pair of neutral Ca and Pt atoms in vacuum, lowest electronic state found, relative to the separate atoms by scalar-relativistic MP2 (remark: not checked against measurements; lacks spin-orbit coupling, which matters here) => interaction energy ΔE_int at 1 Å 144.7 eV, interaction energy ΔE_int at 1.1 Å 89.77 eV, interaction energy ΔE_int at 1.2 Å 55.43 eV, interaction energy ΔE_int at 1.3 Å 33.50 eV, interaction energy ΔE_int at 1.4 Å 19.42 eV, interaction energy ΔE_int at 1.5 Å 10.42 eV
pseudomorphic V on monolayer h-BN by r2SCAN+rVV10 => smaller principal misfit strain relative to its own bcc (110) plane (tensile positive) -16.0 %, most tensile principal misfit strain, measured from its own bcc (110) (compression negative) 2.9 %, εxx = εyy relative to fcc (111) at equal atomic volume (positive = tension) -5.7 %
3-atom Al cluster on the Cu(100) surface, lowest form found, unreacted with the surface by r2SCAN+rVV10 (remark: this method missed its lab check) => energy gain per atom on clustering of isolated adatoms (positive if clustering is favourable) 0.14 eV, reaction energy for cluster(N) → cluster(N−1) + isolated adatom, all adsorbed 0.26 eV, energy per atom above the bulk-metal reference -0.18 eV, cohesive energy per atom of the adsorbed cluster, including its bonding to the surface, vs. free atoms (positive = bound) 3.92 eV
GaP, Si interstitial (Si(i)), charge +2, no free-carrier scattering, 1e20 defects/cm³ by HSE06 (partly with r2SCAN force constants) + T-matrix and Boltzmann transport (remark: the same calculation in r2SCAN missed its lab check on dopants that give free carriers; the defect's scattering is probably a little low; from a small supercell, whose images affect the defect strongly) => ⟨τph-def⁻¹⟩ at 0.5 THz (IFC perturbation only) 0.0023 ns⁻¹, ⟨τph-def⁻¹⟩ at 1 THz (IFC perturbation only) 0.042 ns⁻¹, ⟨τph-def⁻¹⟩ at 1.5 THz (IFC perturbation only) 0.39 ns⁻¹, ⟨τph-def⁻¹⟩ at 2 THz (IFC perturbation only) 3.2 ns⁻¹, ⟨τph-def⁻¹⟩ at 3 THz (IFC perturbation only) 69 ns⁻¹
surface reaction Ti(CH3)Cl3* + SiH3* ⟶ Ti(CH3)Cl2* + SiH3Cl* on the Si-terminated C54-TiSi2(111) slab by r2SCAN+rVV10//rev-vdW-DF2 (remark: the same calculation in rev-vdW-DF2 missed its lab check) => reaction barrier referenced to the separately adsorbed reactants 1.07 eV
aqueous cleavage of the Ga-N bond of Ga(OH)2(H2O)-NHGa(OH)2(H2O) (a cluster model of GaN) by oxalic acid, 3 further explicit waters, etchant at 1 mol/L, a path on which the metal first binds the new group by r2SCAN-D4/SMD//B3LYP-D4 (remark: this method missed its lab check; in ωB97M-V/SMD it lies below a neighboring minimum, so is no barrier from that side; the vibrations don't confirm a saddle; includes the metal's uptake of water; the metal may hold too few waters; forms with a further bridge, which can be much lower, were left out) => ΔG‡(TS1) vs. separated reactants (Ga–O formation, 25 °C) -16.0 kJ mol⁻¹
Dy2O3 in Ia-3, B replacing O (B(O)) by r2SCAN with HSE06 band edges (remark: a charge may not be stable; the host's gap may be too narrow; 4f levels left out) => (-/2-) thermodynamic transition level above the valence band edge 5.23 eV, (-/2-) thermodynamic transition level below the conduction band edge 0.22 eV, (2-/3-) thermodynamic transition level above the valence band edge 5.36 eV, (2-/3-) thermodynamic transition level below the conduction band edge 0.09 eV
the Σ5 (310)[001] symmetric tilt grain boundary in bcc Mo, pulled along its normal at 0 K with the lateral lattice held, 52-site bicrystal 5.2 Å across at its narrowest with boundaries 13 Å apart, 450 eV cutoff, strain counted from the clean bicrystal's length, tension positive by DFT-r2SCAN => σn at ε = 0% -0.1 GPa, σn at ε = 3% 11.1 GPa, σn at ε = 6% 20.1 GPa, σn at ε = 9% 26.9 GPa, σn at ε = 10.5% 29.7 GPa, σn at ε = 11.25% 30.9 GPa